Compound, Symmetry, Case, lab value, Method, Remark, Result
As2BiIn, "R3m, No. 160", -, -, mBEEF, -, density of states within about 0.2 eV of the Fermi level 0.496 states/eV per atom; mean Fermi velocity 6.184 10⁵ m/s
AgAlGaPd5, "I4mm, No. 107", -, -, AM05, -, density of states within about 0.2 eV of the Fermi level 0.374 states/eV per atom
MnSe2 (manganese diselenide), "R-3m, No. 166", -, "MnSe2 (pyrite, Pa-3): ordered moment = 5 μB (for Mn)", r²SCAN+rVV10, -, density of states within about 0.2 eV of the Fermi level 0.294 states/eV per atom; spin polarisation near the Fermi level 81.47 %; largest spin moment on one atom 3.308 μB
Co2S, "Cmcm, No. 63", at 2 GPa, -, vdW-DF2, -, density of states within about 0.2 eV of the Fermi level 1.181 states/eV per atom
Fe3Al (triiron aluminide), "Fm-3m, No. 225", -2% biaxial strain in the (111) plane, "unstrained Fe3Al (D03, Fm-3m): ordered moment = 1.46 μB (for Fe, Fe1 site)", SCAN+rVV10, -, density of states within about 0.2 eV of the Fermi level 0.933 states/eV per atom; mean Fermi velocity 2.926 10⁵ m/s; spin polarisation near the Fermi level -60.83 %; largest spin moment on one atom 2.458 μB
FeRu2V5, "I4/mmm, No. 139", -, -, DFT-LDA, -, density of states within about 0.2 eV of the Fermi level 0.907 states/eV per atom
CuRu4Sb3Sr2, "P-4m2, No. 115", -, -, HSE, -, density of states within about 0.2 eV of the Fermi level 0.350 states/eV per atom
Ni2Ag3, Immm, on the lattice of Ni2Cu3, -, r²SCAN, -, density of states within about 0.2 eV of the Fermi level 0.716 states/eV per atom; shear modulus (Hill average) 102.2 GPa; Young's modulus (Hill average) 286.8 GPa; Poisson's ratio (Hill average) 0.404; longitudinal speed of sound in a polycrystal 6.892 km/s; transverse speed of sound in a polycrystal 2.772 km/s
LaNi4Si4Y, "Cmmm, No. 65", -, -, r²SCAN+rVV10, -, density of states within about 0.2 eV of the Fermi level 0.652 states/eV per atom
AgGe2Ni, "P2_1/m, No. 11", -, -, DFT-LDA, -, density of states within about 0.2 eV of the Fermi level 0.370 states/eV per atom
WTiPt2, Cmmm, -, -, rSCAN, -, density of states within about 0.2 eV of the Fermi level 0.575 states/eV per atom; mean Fermi velocity 4.705 10⁵ m/s
Cl6NbRb2, "Fm-3m, No. 225", -, -, AM05, -, density of states within about 0.2 eV of the Fermi level 1.183 states/eV per atom; shear modulus (Hill average) 5.94 GPa; Young's modulus (Hill average) 15.11 GPa; elastic constant C11 16.87 GPa; elastic constant C12 8.07 GPa; elastic constant C44 7.27 GPa
Ir4Pt5, "I4/mmm, No. 139", -, -, GGA-PBEsol, -, density of states within about 0.2 eV of the Fermi level 1.418 states/eV per atom
Pd3Ag2Pb, Cmmm, -, -, HSE, -, density of states within about 0.2 eV of the Fermi level 0.208 states/eV per atom
Hf2Rh2Zn, P4/mbm, -, -, GGA-PBEsol, -, density of states within about 0.2 eV of the Fermi level 0.777 states/eV per atom
Al3Pt2, "P-3m1, No. 164", -2% uniaxial strain along [11-20], -, GGA-PBEsol, -, "density of states within about 0.2 eV of the Fermi level 0.172 states/eV per atom; energy relative to the unstrained cell 4.175 meV/atom; uniaxial stress, positive in tension -3.894 GPa"
PbZn2SnTe4, Pmmm, -, -, revTPSS, "doubtful: the average over energy may be far from the value at the Fermi level itself, and can even change the other way", density of states within about 0.2 eV of the Fermi level 0.263 states/eV per atom
HfCuSiP, P4/nmm, -, -, GAM, -, density of states within about 0.2 eV of the Fermi level 0.156 states/eV per atom; shear modulus (Hill average) 129.9 GPa; Young's modulus (Hill average) 307.8 GPa; elastic constant C11 310.1 GPa; elastic constant C12 131.2 GPa; elastic constant C13 91.80 GPa
Sn2O, P42/mnm, -, -, r²SCAN+SOC, -, density of states within about 0.2 eV of the Fermi level 0.412 states/eV per atom
MoCr5AlGa, Pmm2, +2.4% biaxial strain in the (001) plane, -, GAM, -, density of states within about 0.2 eV of the Fermi level 0.679 states/eV per atom
BiTe (bismuth monotelluride), "Fm-3m, No. 225", -, -, SCAN, -, density of states within about 0.2 eV of the Fermi level 0.672 states/eV per atom; mean Fermi velocity 13.96 10⁵ m/s
gupeiite (triiron silicide), -, -, "ordered moment = 2.15 μB (Cu2MnAl type, for Fe, Fe II site)", DFT-LDA, -, density of states within about 0.2 eV of the Fermi level 1.119 states/eV per atom; mean Fermi velocity 1.616 10⁵ m/s; spin polarisation near the Fermi level 39.45 %; largest spin moment on one atom 2.327 μB
Co3MnNi2Pt2, "P-4m2, No. 115", at 16 GPa, -, r²SCAN+rVV10, -, density of states within about 0.2 eV of the Fermi level 0.542 states/eV per atom; spin polarisation near the Fermi level -49.44 %; largest spin moment on one atom 3.627 μB
Co3Ir3W2, "P-6m2, No. 187", -, -, LDA (VWN), -, density of states within about 0.2 eV of the Fermi level 0.828 states/eV per atom; spin polarisation near the Fermi level 10.00 %; largest spin moment on one atom 0.412 μB
BaScRhO6, P312, -, -, BLYP, -, density of states within about 0.2 eV of the Fermi level 0.628 states/eV per atom; spin polarisation near the Fermi level 69.76 %; largest spin moment on one atom 0.909 μB
CN3Nb2Ta2, "Cm, No. 8", -3% uniaxial strain along [100], -, LDA (VWN), -, density of states within about 0.2 eV of the Fermi level 0.321 states/eV per atom
Na2Sc2As2O, I4/mmm, +3.6% uniaxial strain along [001], -, r²SCAN, -, "density of states within about 0.2 eV of the Fermi level 0.058 states/eV per atom; energy relative to the unstrained cell 5.623 meV/atom; uniaxial stress, positive in tension 2.416 GPa"
Pd4Cu3Ge, I4/mmm, "+2.4% biaxial strain in the (001) plane, other dimensions held", -, GGA-PBEsol, -, "density of states within about 0.2 eV of the Fermi level 0.338 states/eV per atom; energy relative to the unstrained cell 16.93 meV/atom; mean in-plane stress, positive in tension 8.130 GPa"
Au4Ti, "C2/m, No. 12", -, -, LAK, -, density of states within about 0.2 eV of the Fermi level 0.469 states/eV per atom
rock-salt yttrium monosulphide, -, -, -, GGA-PBEsol, -, density of states within about 0.2 eV of the Fermi level 0.440 states/eV per atom; mean Fermi velocity 8.951 10⁵ m/s
As2La2O2TiZn, "P-4m2, No. 115", -, -, HSE, -, density of states within about 0.2 eV of the Fermi level 0.348 states/eV per atom
PSr, "C2/m, No. 12", -, -, WC, -, density of states within about 0.2 eV of the Fermi level 0.705 states/eV per atom